When trigonal Cs3TlV2O8 (P-3m1, #164) is calculated with DFT-r2SCAN, the 3d-projected electron count per V site in the occupied bands is 3.0, the vanadium 3d band centre (filled states only, valence band top at zero) is -2.61 eV, the 2p-projected electron count per O site in the occupied bands is 4.9 and the oxygen 2p band centre (filled states only, valence band top at zero) is -1.58 eV.
When hexagonal BaZn(CO3)F2 (P6_3/m, #176) is calculated with DFT-r2SCAN, the size of the O NMR quadrupolar coupling C_Q is 7.22 MHz, the highest O NQR frequency is 2.05 MHz, the fluorine electric field gradient (V_zz) is 4.79 ×10²¹ V/m² and the F-site field-gradient asymmetry parameter is 0.00.
We ran DFT-r2SCAN on tetragonal Ta4CoSi (P4/mcc, #124) and found that its ΔH_f is -0.41 eV/atom.
When rhombohedral UN (R-3m, #166) is calculated with DFT-r2SCAN, the lightness (L*) is 76, the color coordinate a* is -7, the CIELAB yellow-blue coordinate b* is 9 and the chroma in the CIE L*a*b* colour space is 12.
When half-Heusler LiMgBi is calculated with r²SCAN+rVV10, the volume per atom is 25.6 Å³/atom.
When monoclinic Sr2P6O17 (P2_1, #4) is calculated with DFT-r2SCAN, the energy separation between the two highest valence bands is 0.00 eV.
When orthorhombic SrGe2F11 (Ima2, #46) is calculated with DFT-r2SCAN, the average Sr Bader charge is 1.80 e, the average Ge Bader charge is 2.80 e and the average F Bader charge is -0.67 e.
We ran DFT-r2SCAN on tetragonal ScRh2Ga (P4/mmm, #123) and found that its 4p-projected electron count per Ga site in the occupied bands is 2.3 and its Ga 4p-band center vs. E_F (occupied states) is -3.59 eV.
We ran DFT-HSE06 on SrAuScSe3 (P21/m) and found that its calculated E_g^dir is 0.52 eV, its calculated band gap including spin-orbit coupling is 0.48 eV and its calculated minimum direct band gap with spin-orbit coupling is 0.48 eV.
We ran DFT-r2SCAN on tetragonal Ca2HfPt4Ga3 (P-4m2, #115) and found that its spectral extent of optical hyperbolicity is 0.00 eV and its absorptive part ε_2 of the interband dielectric function averaged from 800 to 2500 nm is 42.
We ran DFT-r2SCAN on LaMgPd2Ga (I-4m2) and found that its 4s-projected electron count per Ga site in the occupied bands is 1.4, its Ga 4s-band center vs. E_F (occupied states) is -6.55 eV, its 4p-projected electron count per Ga site in the occupied bands is 2.5 and its Ga 4p-band center vs. E_F (occupied states) is -2.85 eV.
We ran DFT-r2SCAN on tetragonal MgPt (P4/mmm, #123) and found that its volume per atom is 15.4 Å³/atom.
We ran DFT-r2SCAN on tetragonal Ni2Pt3Au (P4/mmm, #123) and found that its ΔH_f is -0.07 eV/atom.
We ran DFT-HSE06 on Cs2TbHoS4 (P-3m1) (remark: 4f levels left out) and found that its calculated electronic band gap is 3.06 eV.
We ran DFT-r2SCAN on tetragonal Rh2InGa (P4/mmm, #123) and found that its gallium electric field gradient (V_zz) is -0.38 ×10²¹ V/m², its Ga-site field-gradient asymmetry parameter is 0.00, its size of the Ga NMR quadrupolar coupling C_Q is 1.57 MHz and its highest Ga NQR frequency is 0.787 MHz.
When monoclinic Ca3CeNp2N6 (C2/m, #12) is calculated with DFT-r2SCAN, the ΔH_f is -1.52 eV/atom.
We ran r²SCAN+U on monoclinic BaCeCl4 (C2/c, #15) and found that its average Bader volume of Ba is 26.7 Å^3, its average Bader volume of Ce is 21.7 Å^3 and its average Bader volume of Cl is 31.5 Å^3.
We ran DFT-r2SCAN on tetragonal BaMg2In (P4/nmm, #129) and found that its size of the In NMR quadrupolar coupling C_Q is 35.1 MHz and its highest In NQR frequency is 5.85 MHz.
When hexagonal Zr2NiP2 (P6_3/mmc, #194) is calculated with DFT-r2SCAN, the absorption cross section per particle volume (C_abs/V) for a small sphere immersed in water, 400 to 700 nm is 14 μm²/μm³ and the absorption cross section per particle volume (C_abs/V) for a small sphere immersed in water, 700 to 1350 nm is 4.6 μm²/μm³.
When trigonal Y2CBr2 (P-3m1, #164) is calculated with r²SCAN+rVV10, the ΔH_f is -1.56 eV/atom.
We ran r²SCAN shifted to the HSE06 gap with spin–orbit coupling on rhombohedral NaAgPb2Cl6 (R3, #146) and found that its zero-frequency electronic refractive index is 1.96, its high-frequency dielectric constant is 3.84, its refractive index at a wavelength of 589 nm is 2.03, its double refraction at long wavelengths is 0.043, its refractive-index anisotropy at 589 nm is 0.050 and its Abbe number is 19.
We ran DFT-r2SCAN on orthorhombic Cu5Ga6 (Immm, #71) and found that its DOS at E_F is 0.27 per eV per atom.
When monoclinic MgFeSnF6 (C2, #5) is calculated with r²SCAN+U, the 2p-projected electron count per F site in the occupied bands is 5.7 and the fluorine 2p band centre (filled states only, valence band top at zero) is -5.20 eV.
We ran DFT-r2SCAN on hexagonal La3Pd2PtIn3 (P-62m, #189) and found that its plasma energy is 3.11 eV, its Fermi-surface rms average of v_F is 3.02 ×10⁵ m/s, its ρ_0λ product is 18.7 ×10⁻¹⁶ Ω m², its plasma frequency along the direction where it is lowest is 2.77 eV, its highest plasma frequency ω_p in any direction is 3.70 eV and its figure of merit ρλ along the optimal transport axis is 12.1 ×10⁻¹⁶ Ω m².